Simulation summary

| compound | symmetry | theory | result |
|---|---|---|---|
| CoAsP | Pbca | the study of doping limits (r²SCAN, against HSE06's band edges) | p-type doping limit above the valence-band top -0.17 eV; n-type doping limit below the conduction-band bottom -0.67 eV |
| P5Pt3Sb | P3 | the study of doping limits (r²SCAN, against HSE06's band edges) | p-type doping limit above the valence-band top -1.01 eV; n-type doping limit below the conduction-band bottom -0.49 eV |
| Ba3InAs3 | Pnma | the study of doping limits (r²SCAN+rVV10, against HSE06's band edges) | p-type doping limit above the valence-band top 0.01 eV; n-type doping limit below the conduction-band bottom -0.38 eV |
| CaCdW2O8 | I-4 | the study of doping limits (r²SCAN, against HSE06's band edges) | p-type doping limit above the valence-band top 1.68 eV |
| Ca3CdO4 | Pm-3m | the study of doping limits (r²SCAN, against HSE06's band edges) | p-type doping limit above the valence-band top -0.22 eV; n-type doping limit below the conduction-band bottom -0.24 eV |
| Bi3K4Li8Sb | Pm-3m | the study of doping limits (r²SCAN, against HSE06's band edges) | p-type doping limit above the valence-band top -0.52 eV; n-type doping limit below the conduction-band bottom 1.01 eV |
| Pt2AsP3 | P21 | the study of doping limits (r²SCAN, against HSE06's band edges) | p-type doping limit above the valence-band top -0.97 eV; n-type doping limit below the conduction-band bottom -0.76 eV |
| In2(CN2)3 | R-3c | the study of doping limits (r²SCAN, against HSE06's band edges) | p-type doping limit above the valence-band top 1.37 eV; n-type doping limit below the conduction-band bottom -0.36 eV |